Relaxed structures from a DFT study of N on O's site next to N on O's site in HfZrO4 (Pc)

They can include metastable forms and reference structures, such as a clean host or a free molecule. Learned potentials proposed many of the starting structures, and made any amorphous part.

A periodic cell (Hf24N2O94Zr24, charge +3, net moment 1 μB), relaxed in HSE06:
144
Lattice="-5.2703 -10.0914 5.0721 -5.2277 5.0457 -10.1443 5.2845 -5.0457 -10.1443" pbc="T T T"
Zr -0.095 -1.195 -17.749
O -1.34 -4.844 -16.483
O -1.301 0.254 -16.452
O -0.674 -2.16 -15.92
Hf -2.371 -6.206 -15.233
Hf 0.218 -3.868 -15.207
Hf -2.403 -1.168 -15.209
O -3.765 -5.195 -13.997
O -1.174 -4.854 -13.943
O -3.81 -0.132 -13.943
O -1.151 0.151 -13.906
O -4.465 -7.96 -13.467
O -1.903 -7.221 -13.426
O 0.723 -2.876 -13.408
O -4.505 -2.833 -13.445
O -1.915 -2.165 -13.389
Zr -5.209 -6.22 -12.942
Zr -2.723 -8.931 -12.689
Zr -0.144 -6.233 -12.673
Zr 2.468 -3.861 -12.681
Zr -2.765 -3.829 -12.65
Zr -0.125 -1.227 -12.626
Zr -2.748 1.097 -12.606
O -4.211 -5.152 -11.451
O -3.939 -10.336 -11.39
O -1.359 -9.898 -11.405
O 1.214 -5.224 -11.4
O -1.458 -4.894 -11.393
O 3.848 -4.86 -11.386
O -4.036 -0.207 -11.392
O -1.387 0.169 -11.364
N -6.547 -6.286 -11.131
O -6.056 -2.383 -10.996
O -3.398 -7.882 -10.905
N -5.932 -7.235 -10.877
O -0.721 -7.25 -10.858
O 1.918 -2.837 -10.877
O -0.716 -2.216 -10.865
O -3.345 2.177 -10.888
O -3.327 -2.841 -10.829
Hf -2.389 -11.296 -10.128
Hf -4.954 -9.105 -10.071
Hf 0.201 -8.924 -10.136
Hf -2.435 -6.263 -10.117
Hf 2.805 -6.242 -10.126
Hf 0.187 -3.883 -10.133
Hf -2.412 -1.18 -10.086
Hf -5.061 1.167 -10.117
Hf -5.005 -3.789 -10.011
O -6.554 -4.928 -9.051
O -3.813 -5.219 -8.878
O 1.442 -5.234 -8.888
O -1.18 -4.872 -8.87
O 4.084 -4.891 -8.876
O -3.801 -0.178 -8.862
O -6.436 0.17 -8.877
O -1.161 0.177 -8.851
O -3.792 -10.3 -8.848
O -1.181 -9.902 -8.849
O -4.513 -7.9 -8.381
O 0.755 -2.857 -8.362
O -7.104 -2.193 -8.379
O -1.899 -12.273 -8.32
O 0.729 -7.91 -8.344
O -1.907 -7.229 -8.336
O 3.358 -7.221 -8.331
O -4.499 -2.849 -8.294
O -1.875 -2.179 -8.312
O -4.529 2.164 -8.324
O -7.111 -7.296 -8.236
Zr 2.497 -3.885 -7.651
Zr -0.141 -11.247 -7.567
Zr -2.754 -8.904 -7.555
Zr 2.485 -8.901 -7.602
Zr -5.386 -6.221 -7.615
Zr -0.127 -6.239 -7.619
Zr -2.727 -3.864 -7.58
Zr -8.033 -3.778 -7.569
Zr -0.106 -1.183 -7.569
Zr -5.378 -1.129 -7.582
Zr -2.745 1.194 -7.586
O -6.64 -4.856 -6.396
O -4.042 -10.263 -6.313
O 1.241 -10.245 -6.333
O -1.409 -9.895 -6.259
O 1.264 -5.269 -6.348
O -9.283 -5.242 -6.289
O -4.011 -5.228 -6.345
O -1.37 -4.855 -6.331
O -4.002 -0.186 -6.321
O -1.372 0.187 -6.316
O 1.909 -2.921 -5.867
O -3.347 -7.891 -5.791
O 1.921 -7.888 -5.794
O -5.952 -7.224 -5.794
O -0.723 -7.219 -5.814
O -3.312 -2.869 -5.776
O -8.593 -2.833 -5.818
O -5.959 -2.185 -5.813
O -0.682 -2.186 -5.785
O -3.319 2.17 -5.769
O -0.683 -12.252 -5.743
Hf 0.18 -13.99 -5.072
Hf -5.088 -8.915 -5.071
Hf 0.184 -8.857 -5.079
Hf -7.701 -6.222 -5.094
Hf -2.458 -6.205 -5.084
Hf -5.054 -3.859 -5.081
Hf 0.175 -3.923 -5.116
Hf -2.442 -1.17 -5.06
Hf -2.46 -11.288 -5.036
O -3.821 -10.26 -3.767
O -9.07 -5.249 -3.788
O -3.836 -5.227 -3.81
O -6.464 -4.85 -3.837
O -1.185 -4.837 -3.793
O -3.848 -0.199 -3.8
O -1.262 0.206 -3.786
O -1.201 -9.837 -3.663
O 0.877 -2.643 -3.478
O -1.839 -12.309 -3.307
O -4.541 -7.903 -3.266
O -7.163 -7.223 -3.286
O -1.946 -7.195 -3.302
O -4.554 -2.876 -3.263
O -1.9 -2.191 -3.255
Zr -5.43 -6.18 -2.55
Zr -2.89 -8.808 -2.546
Zr -0.181 -6.244 -2.542
Zr -2.794 -3.872 -2.522
Zr -0.253 -1.143 -2.473
O -4.039 -5.242 -1.263
O -3.994 -10.269 -1.17
O -1.414 -4.916 -1.245
O -5.987 -7.221 -0.757
O -3.381 -7.909 -0.737
O -3.362 -2.863 -0.728
O -0.745 -2.221 -0.735
Hf -5.137 -8.873 0.02
Hf -2.483 -6.221 0.008
Hf -2.99 -11.491 0.451
O -3.824 -5.21 1.262
O -4.027 -10.136 1.418
O -4.548 -7.814 1.778

A periodic cell (Hf24N2O94Zr24, charge +2), relaxed in HSE06:
144
Lattice="-5.2703 -10.0914 5.0721 -5.2277 5.0457 -10.1443 5.2845 -5.0457 -10.1443" pbc="T T T"
Zr -0.102 -1.169 -17.737
O -1.367 -4.827 -16.478
O -1.404 0.167 -16.457
O -0.666 -2.136 -15.918
Hf -2.418 -6.218 -15.228
Hf 0.218 -3.824 -15.247
Hf -2.457 -1.195 -15.207
O -1.164 -4.829 -13.981
O -3.779 -5.23 -13.923
O -3.81 -0.183 -13.945
O -1.201 0.146 -13.918
O -1.822 -7.229 -13.466
O -4.441 -7.921 -13.394
O -4.508 -2.874 -13.392
O 0.738 -2.886 -13.406
O -1.901 -2.192 -13.399
Zr -2.658 -8.994 -12.843
Zr -0.066 -6.126 -12.816
Zr -5.359 -6.242 -12.681
Zr -2.757 -3.859 -12.658
Zr 2.526 -3.849 -12.667
Zr -2.777 1.173 -12.66
Zr -0.124 -1.221 -12.645
O -1.324 -9.977 -11.463
O -3.976 -10.041 -11.402
O 1.238 -5.263 -11.418
O -1.32 -4.918 -11.409
O 3.867 -4.863 -11.387
O -4.015 -0.207 -11.399
O -1.39 0.17 -11.399
O -4.014 -5.236 -11.343
N -2.354 -7.7 -11.059
O -5.841 -7.271 -10.89
O 1.943 -2.855 -10.879
O -5.939 -2.182 -10.879
O -0.694 -2.202 -10.856
O -3.351 2.181 -10.885
O -3.29 -2.904 -10.821
N -1.217 -7.506 -10.615
Hf -2.414 -11.242 -10.143
Hf 0.292 -9.085 -10.124
Hf -5.198 -8.997 -10.068
Hf 2.824 -6.229 -10.131
Hf 0.239 -3.863 -10.139
Hf -5.086 -3.835 -10.109
Hf -2.438 -1.172 -10.128
Hf -5.073 1.165 -10.139
Hf -2.487 -5.91 -9.963
O -3.836 -10.265 -8.882
O -1.198 -9.896 -8.877
O 1.446 -5.224 -8.881
O -6.437 -4.881 -8.871
O 4.082 -4.866 -8.86
O -3.81 -0.153 -8.883
O -6.457 0.185 -8.879
O -1.179 0.181 -8.88
O -3.863 -5.096 -8.752
O -1.159 -4.772 -8.833
O -4.444 -7.829 -8.515
O 0.702 -7.925 -8.364
O -7.116 -7.272 -8.368
O -1.916 -12.259 -8.344
O 3.354 -7.215 -8.324
O -4.536 -2.797 -8.326
O 0.747 -2.848 -8.346
O -7.155 -2.187 -8.338
O -1.914 -2.132 -8.302
O -4.553 2.181 -8.329
O -1.971 -7.106 -8.172
Zr -0.148 -11.292 -7.58
Zr -2.768 -8.884 -7.586
Zr 2.482 -8.901 -7.599
Zr -5.39 -6.22 -7.588
Zr -0.147 -6.244 -7.573
Zr -8.028 -3.866 -7.605
Zr 2.485 -3.86 -7.602
Zr -0.123 -1.167 -7.608
Zr -5.398 -1.145 -7.595
Zr -2.764 1.193 -7.617
Zr -2.767 -3.765 -7.499
O -4.025 -10.267 -6.34
O 1.231 -10.28 -6.323
O -1.397 -9.904 -6.327
O -9.291 -5.233 -6.337
O -4.04 -5.21 -6.282
O 1.22 -5.226 -6.326
O -6.656 -4.872 -6.345
O -1.398 -4.845 -6.303
O -4.005 -0.147 -6.331
O -1.378 0.214 -6.332
O -0.704 -12.288 -5.793
O -3.363 -7.893 -5.808
O 1.916 -7.907 -5.806
O -5.973 -7.267 -5.838
O -0.693 -7.227 -5.751
O -8.58 -2.874 -5.777
O 1.944 -2.86 -5.79
O -5.956 -2.162 -5.798
O -0.713 -2.186 -5.805
O -3.359 2.272 -5.839
O -3.349 -2.822 -5.743
Hf 0.186 -13.97 -5.062
Hf -2.433 -11.261 -5.06
Hf -5.075 -8.934 -5.067
Hf 0.183 -8.921 -5.052
Hf -7.7 -6.256 -5.111
Hf -2.452 -6.216 -5.068
Hf -5.082 -3.851 -5.06
Hf 0.183 -3.865 -5.067
Hf -2.407 -1.141 -5.076
O -6.443 -4.903 -3.851
O -3.811 -10.278 -3.811
O -1.187 -9.917 -3.801
O -9.097 -5.299 -3.833
O -3.824 -5.208 -3.785
O -1.205 -4.851 -3.799
O -3.829 -0.168 -3.824
O -1.195 0.186 -3.797
O -1.884 -12.281 -3.269
O -4.538 -7.943 -3.265
O -7.16 -7.233 -3.298
O -1.927 -7.223 -3.259
O 0.705 -2.866 -3.263
O -1.934 -2.164 -3.268
O -4.573 -2.86 -3.226
Zr -2.763 -8.924 -2.525
Zr -5.386 -6.272 -2.54
Zr -0.164 -6.218 -2.549
Zr -2.774 -3.857 -2.536
Zr -0.159 -1.189 -2.524
O -4.023 -10.289 -1.262
O -1.393 -9.931 -1.255
O -3.972 -5.301 -1.26
O -1.406 -4.85 -1.257
O -3.327 -7.935 -0.706
O -5.96 -7.239 -0.704
O -3.473 -2.832 -0.725
O -0.768 -2.211 -0.732
Hf -2.439 -11.272 0.007
Hf -5.066 -8.923 0.005
Hf -2.425 -6.252 -0.001
O -3.822 -10.292 1.263
O -3.84 -5.27 1.282
O -4.573 -7.929 1.828

A periodic cell (Hf24N2O94Zr24, charge +1, net moment 1 μB), relaxed in HSE06:
144
Lattice="-5.2703 -10.0914 5.0721 -5.2277 5.0457 -10.1443 5.2845 -5.0457 -10.1443" pbc="T T T"
Zr -0.09 -1.201 -17.743
O -1.35 -4.855 -16.467
O -1.364 0.191 -16.462
O -0.684 -2.197 -15.957
Hf 0.244 -3.877 -15.251
Hf -2.391 -6.212 -15.205
Hf -2.402 -1.166 -15.218
O -3.764 -5.205 -13.944
O -1.122 -4.821 -13.933
O -3.788 -0.19 -13.947
O -1.187 0.222 -13.947
O -4.515 -7.881 -13.45
N 1.157 -2.655 -13.473
O -1.885 -7.2 -13.424
O -4.488 -2.849 -13.402
O -1.783 -2.199 -13.428
Zr -2.756 -8.877 -12.701
Zr -5.372 -6.209 -12.668
Zr -0.132 -6.245 -12.671
Zr -2.73 -3.857 -12.664
Zr -0.149 -1.096 -12.673
Zr -2.758 1.2 -12.683
Zr 2.534 -4.093 -12.538
O -4.027 -10.224 -11.437
O -1.379 -9.853 -11.424
O 1.228 -5.29 -11.36
O -4.004 -5.21 -11.406
O -1.377 -4.867 -11.397
O -3.993 -0.191 -11.412
O -1.366 0.208 -11.401
O 3.921 -4.959 -11.316
O -3.345 -7.867 -10.907
O -0.698 -7.25 -10.863
O -5.961 -7.194 -10.87
O -3.309 -2.849 -10.867
O -5.952 -2.188 -10.858
O -0.673 -2.188 -10.894
O -3.325 2.199 -10.891
O 1.967 -2.937 -10.751
Hf -2.531 -11.201 -10.267
Hf -5.049 1.148 -10.152
Hf -5.073 -8.863 -10.142
Hf 0.179 -8.939 -10.122
Hf 2.831 -6.287 -10.081
Hf -2.424 -6.219 -10.141
Hf -5.054 -3.866 -10.142
Hf 0.199 -3.864 -10.115
Hf -2.413 -1.178 -10.141
O -3.824 -10.14 -8.926
O -1.188 -10.103 -8.873
O -3.802 -5.22 -8.875
O 1.45 -5.249 -8.852
O -1.179 -4.884 -8.864
O -6.446 -4.846 -8.883
O -3.801 -0.197 -8.882
O -6.427 0.172 -8.873
O -1.166 0.174 -8.877
O 4.093 -4.88 -8.843
N -2.806 -12.416 -8.504
O -1.883 -7.272 -8.369
O -4.535 2.181 -8.397
O -4.542 -7.87 -8.329
O 0.706 -7.948 -8.314
O -7.179 -7.197 -8.336
O 3.355 -7.232 -8.312
O -4.542 -2.873 -8.331
O 0.709 -2.882 -8.305
O -7.196 -2.173 -8.323
O -1.901 -2.186 -8.347
Zr -2.765 -8.904 -7.594
Zr 2.51 -8.904 -7.59
Zr -5.404 -6.204 -7.604
Zr -0.129 -6.232 -7.597
Zr -8.043 -3.862 -7.603
Zr -2.764 -3.865 -7.601
Zr 2.498 -3.863 -7.602
Zr -5.395 -1.195 -7.606
Zr -0.136 -1.185 -7.593
Zr -2.766 1.182 -7.635
Zr -0.031 -11.21 -7.531
O -4.001 -10.29 -6.335
O 1.258 -10.252 -6.305
O -1.369 -9.911 -6.333
O -9.279 -5.218 -6.331
O -4.024 -5.227 -6.324
O 1.241 -5.235 -6.328
O -1.394 -4.867 -6.332
O -6.668 -4.838 -6.337
O -4.022 -0.182 -6.336
O -1.409 0.186 -6.321
O -3.407 2.242 -5.956
O -0.772 -12.344 -5.917
O -3.329 -7.906 -5.793
O 1.926 -7.892 -5.79
O -5.956 -7.221 -5.791
O -0.708 -7.227 -5.788
O -3.335 -2.854 -5.793
O 1.924 -2.852 -5.792
O -8.628 -2.809 -5.826
O -5.962 -2.186 -5.787
O -0.712 -2.19 -5.783
Hf 0.184 -13.971 -5.06
Hf -2.443 -11.288 -5.065
Hf -5.06 -8.903 -5.061
Hf -7.693 -6.221 -5.076
Hf -2.444 -6.214 -5.061
Hf -5.067 -3.871 -5.064
Hf 0.191 -3.88 -5.08
Hf -2.44 -1.187 -5.064
Hf 0.192 -8.879 -5.039
O -3.813 -10.273 -3.806
O -1.178 -9.921 -3.81
O -9.066 -5.207 -3.815
O -3.821 -5.231 -3.791
O -6.447 -4.862 -3.811
O -1.195 -4.861 -3.804
O -3.846 -0.214 -3.798
O -1.199 0.177 -3.767
O -1.903 -12.272 -3.272
O -4.553 -7.91 -3.258
O -7.173 -7.217 -3.282
O -1.909 -7.234 -3.269
O -4.552 -2.883 -3.253
O 0.703 -2.879 -3.277
O -1.935 -2.166 -3.239
Zr -2.785 -8.908 -2.528
Zr -5.418 -6.225 -2.526
Zr -0.153 -6.218 -2.529
Zr -2.786 -3.867 -2.517
Zr -0.134 -1.217 -2.514
O -4.045 -10.272 -1.26
O -1.414 -9.887 -1.265
O -1.416 -4.882 -1.264
O -4.054 -5.245 -1.239
O -3.379 -7.898 -0.716
O -6.055 -7.233 -0.709
O -3.363 -2.895 -0.688
O -0.736 -2.248 -0.731
Hf -2.47 -11.246 0.001
Hf -5.118 -8.906 -0.009
Hf -2.46 -6.227 0.003
O -3.853 -10.247 1.269
O -3.811 -5.219 1.291
O -4.689 -7.887 1.796

A periodic cell (Hf24N2O94Zr24, charge +3, net moment 1 μB), relaxed in DD-r2SCAN (20.5% exact exchange):
144
Lattice="-5.2573 -10.0683 5.0593 -5.2122 5.0342 -10.1186 5.2723 -5.0342 -10.1186" pbc="T T T"
Zr -0.087 -1.193 -17.708
O -1.323 -4.83 -16.443
O -1.284 0.255 -16.416
O -0.662 -2.151 -15.869
Hf -2.359 -6.192 -15.199
Hf 0.224 -3.862 -15.17
Hf -2.392 -1.164 -15.175
O -3.752 -5.19 -13.968
O -1.171 -4.836 -13.913
O -3.802 -0.143 -13.914
O -1.152 0.162 -13.879
O -4.459 -7.962 -13.424
O -1.903 -7.195 -13.385
O 0.718 -2.881 -13.365
O -4.49 -2.838 -13.407
O -1.91 -2.147 -13.349
Zr -5.185 -6.216 -12.912
Zr -2.708 -8.916 -12.661
Zr 2.468 -3.855 -12.651
Zr -0.136 -6.22 -12.645
Zr -2.746 -3.822 -12.623
Zr -0.117 -1.22 -12.599
Zr -2.736 1.091 -12.578
O -3.918 -10.314 -11.365
O -1.344 -9.874 -11.377
O -4.175 -5.152 -11.421
O 1.226 -5.219 -11.374
O -1.436 -4.879 -11.367
O 3.853 -4.847 -11.36
O -4.012 -0.214 -11.365
O -1.368 0.172 -11.338
N -6.521 -6.25 -11.109
O -6.039 -2.389 -10.969
O -3.389 -7.864 -10.873
N -5.934 -7.204 -10.822
O -0.714 -7.232 -10.822
O -3.31 -2.84 -10.793
O 1.924 -2.838 -10.838
O -0.705 -2.208 -10.83
O -3.327 2.164 -10.848
Hf -2.379 -11.269 -10.103
Hf -4.939 -9.082 -10.053
Hf 0.203 -8.907 -10.113
Hf -2.428 -6.243 -10.099
Hf 2.803 -6.226 -10.105
Hf 0.191 -3.878 -10.113
Hf -2.399 -1.176 -10.065
Hf -5.043 1.158 -10.093
Hf -4.986 -3.788 -9.989
O -6.541 -4.909 -9.03
O -3.806 -5.218 -8.859
O 1.434 -5.232 -8.872
O -1.181 -4.855 -8.855
O 4.072 -4.877 -8.862
O -6.421 0.174 -8.859
O -3.788 -10.284 -8.832
O -1.182 -9.874 -8.831
O -3.792 -0.188 -8.845
O -1.158 0.181 -8.833
O -4.505 -7.895 -8.354
O -7.089 -2.179 -8.351
O -1.898 -12.234 -8.289
O 0.722 -7.907 -8.314
O -1.908 -7.203 -8.312
O 3.346 -7.196 -8.303
O -4.494 -2.857 -8.268
O 0.749 -2.863 -8.335
O -1.874 -2.164 -8.284
O -4.521 2.145 -8.294
O -7.097 -7.264 -8.194
Zr 2.484 -8.884 -7.587
Zr -5.362 -6.209 -7.592
Zr -0.124 -6.226 -7.604
Zr -2.714 -3.857 -7.564
Zr 2.496 -3.881 -7.636
Zr -8.005 -3.777 -7.555
Zr -0.099 -1.181 -7.552
Zr -5.358 -1.129 -7.565
Zr -2.731 1.187 -7.57
Zr -0.134 -11.221 -7.549
Zr -2.741 -8.886 -7.54
O -6.607 -4.842 -6.38
O -4.017 -10.246 -6.297
O 1.251 -10.228 -6.319
O 1.272 -5.263 -6.336
O -9.245 -5.237 -6.28
O -3.987 -5.22 -6.329
O -1.355 -4.844 -6.318
O -3.979 -0.189 -6.307
O -1.357 0.188 -6.301
O -1.393 -9.87 -6.244
O -3.331 -7.877 -5.769
O 1.925 -7.876 -5.77
O -5.924 -7.204 -5.762
O -0.712 -7.201 -5.79
O -3.296 -2.867 -5.753
O 1.913 -2.921 -5.847
O -8.56 -2.835 -5.791
O -5.934 -2.177 -5.788
O -0.673 -2.181 -5.762
O -0.669 -12.22 -5.712
O -3.303 2.16 -5.744
Hf 0.186 -13.964 -5.065
Hf -5.066 -8.899 -5.057
Hf 0.189 -8.842 -5.068
Hf -7.675 -6.21 -5.084
Hf -2.446 -6.192 -5.073
Hf -5.038 -3.856 -5.07
Hf 0.18 -3.918 -5.107
Hf -2.432 -1.168 -5.05
Hf -2.448 -11.262 -5.025
O -3.807 -10.244 -3.759
O -9.048 -5.248 -3.786
O -3.826 -5.224 -3.805
O -6.448 -4.837 -3.832
O -1.183 -4.821 -3.789
O -3.84 -0.208 -3.796
O -1.259 0.208 -3.782
O -1.193 -9.814 -3.655
O 0.878 -2.649 -3.466
O -1.837 -12.274 -3.29
O -7.147 -7.2 -3.269
O -1.943 -7.174 -3.289
O -4.527 -7.899 -3.246
O -4.546 -2.882 -3.247
O -1.899 -2.18 -3.242
Zr -2.868 -8.796 -2.531
Zr -5.408 -6.171 -2.546
Zr -0.175 -6.232 -2.541
Zr -2.781 -3.868 -2.518
Zr -0.245 -1.145 -2.47
O -4.017 -5.235 -1.261
O -3.973 -10.252 -1.167
O -1.398 -4.907 -1.243
O -3.369 -7.895 -0.722
O -5.965 -7.203 -0.743
O -3.347 -2.863 -0.715
O -0.736 -2.217 -0.726
Hf -5.12 -8.857 0.02
Hf -2.473 -6.208 0.006
Hf -2.972 -11.466 0.445
O -3.82 -5.21 1.255
O -4.017 -10.123 1.406
O -4.543 -7.813 1.787

A periodic cell (Hf24N2O94Zr24, charge +1, net moment 1 μB), relaxed in DD-r2SCAN (20.5% exact exchange):
144
Lattice="-5.2573 -10.0683 5.0593 -5.2122 5.0342 -10.1186 5.2723 -5.0342 -10.1186" pbc="T T T"
Zr -0.086 -1.199 -17.698
O -1.336 -4.843 -16.424
O -1.35 0.192 -16.42
O -0.676 -2.191 -15.903
Hf -2.382 -6.198 -15.166
Hf 0.25 -3.87 -15.211
Hf -2.393 -1.164 -15.18
O -3.758 -5.202 -13.911
O -1.12 -4.803 -13.899
O -3.783 -0.201 -13.914
O -1.188 0.225 -13.915
O -4.51 -7.875 -13.405
O -1.886 -7.174 -13.378
O -4.483 -2.857 -13.356
N 1.16 -2.653 -13.433
O -1.784 -2.186 -13.384
Zr -2.746 -8.86 -12.669
Zr -2.747 1.193 -12.65
Zr -5.354 -6.195 -12.635
Zr -0.128 -6.233 -12.638
Zr -2.72 -3.851 -12.632
Zr -0.142 -1.093 -12.643
Zr 2.534 -4.087 -12.505
O -4.009 -10.204 -11.408
O -1.368 -9.831 -11.392
O -3.983 -5.204 -11.375
O -1.363 -4.855 -11.366
O -3.971 -0.197 -11.382
O -1.352 0.209 -11.371
O 1.235 -5.285 -11.329
O 3.922 -4.949 -11.287
O -3.331 -7.853 -10.866
O -0.665 -2.182 -10.855
O -5.939 -7.174 -10.827
O -0.691 -7.233 -10.822
O -3.295 -2.849 -10.825
O -5.929 -2.18 -10.815
O -3.311 2.188 -10.849
O 1.969 -2.939 -10.707
Hf -2.522 -11.177 -10.238
Hf 0.18 -8.923 -10.095
Hf -5.059 -8.846 -10.117
Hf 2.826 -6.273 -10.055
Hf -2.417 -6.204 -10.115
Hf -5.039 -3.861 -10.115
Hf 0.199 -3.861 -10.087
Hf -2.404 -1.176 -10.116
Hf -5.034 1.14 -10.125
O -3.819 -10.122 -8.906
O -3.798 -5.218 -8.854
O -6.436 -4.83 -8.863
O -3.797 -0.208 -8.861
O -6.417 0.176 -8.853
O -1.169 0.179 -8.858
O -1.192 -10.071 -8.85
O 1.44 -5.247 -8.832
O -1.182 -4.867 -8.843
O 4.076 -4.864 -8.823
N -2.788 -12.377 -8.467
O -4.53 2.162 -8.365
O -4.537 -7.865 -8.295
O 0.696 -7.944 -8.28
O -7.167 -7.172 -8.303
O -1.885 -7.244 -8.336
O 3.338 -7.206 -8.279
O -4.536 -2.88 -8.298
O 0.7 -2.888 -8.272
O -7.182 -2.158 -8.29
O -1.901 -2.173 -8.315
Zr -2.755 -8.887 -7.575
Zr 2.505 -8.889 -7.572
Zr -5.387 -6.19 -7.585
Zr -0.127 -6.22 -7.577
Zr -8.019 -3.856 -7.585
Zr -2.754 -3.86 -7.581
Zr 2.494 -3.858 -7.583
Zr -5.378 -1.193 -7.586
Zr -0.134 -1.183 -7.573
Zr -2.757 1.175 -7.617
Zr -0.035 -11.19 -7.514
O -3.981 -10.274 -6.317
O 1.261 -10.237 -6.291
O -1.359 -9.889 -6.314
O -9.244 -5.213 -6.313
O -4.004 -5.221 -6.307
O 1.246 -5.229 -6.311
O -1.381 -4.855 -6.315
O -6.64 -4.825 -6.32
O -4.002 -0.187 -6.318
O -1.397 0.186 -6.305
O -0.766 -12.315 -5.887
O -3.391 2.233 -5.933
O -3.315 -7.895 -5.763
O 1.925 -7.882 -5.761
O -5.936 -7.202 -5.761
O -0.702 -7.21 -5.759
O -3.321 -2.855 -5.764
O 1.923 -2.852 -5.763
O -8.599 -2.809 -5.796
O -5.94 -2.179 -5.758
O -0.705 -2.183 -5.754
Hf -7.672 -6.206 -5.063
Hf -5.053 -3.868 -5.051
Hf 0.191 -3.876 -5.067
Hf -2.433 -1.185 -5.05
Hf 0.185 -13.945 -5.046
Hf -2.437 -11.263 -5.049
Hf -5.047 -8.886 -5.047
Hf 0.192 -8.866 -5.027
Hf -2.437 -6.2 -5.047
O -3.811 -10.259 -3.798
O -1.182 -9.894 -3.802
O -9.05 -5.206 -3.806
O -3.818 -5.229 -3.783
O -6.438 -4.844 -3.802
O -1.199 -4.844 -3.797
O -3.84 -0.219 -3.789
O -1.2 0.18 -3.761
O -7.161 -7.191 -3.263
O 0.694 -2.888 -3.257
O -1.906 -12.234 -3.249
O -4.549 -7.906 -3.238
O -1.912 -7.208 -3.248
O -4.547 -2.888 -3.234
O -1.937 -2.153 -3.218
Zr -2.776 -8.892 -2.522
Zr -5.402 -6.211 -2.519
Zr -0.151 -6.206 -2.522
Zr -2.777 -3.862 -2.51
Zr -0.13 -1.216 -2.507
O -4.026 -10.254 -1.255
O -1.402 -9.862 -1.26
O -1.404 -4.87 -1.26
O -4.036 -5.239 -1.235
O -3.366 -7.886 -0.699
O -6.035 -7.215 -0.692
O -3.351 -2.895 -0.671
O -0.73 -2.242 -0.714
Hf -2.465 -11.22 0.002
Hf -5.104 -8.89 -0.008
Hf -2.453 -6.212 0.004
O -3.85 -10.234 1.264
O -3.809 -5.218 1.284
O -4.681 -7.885 1.804
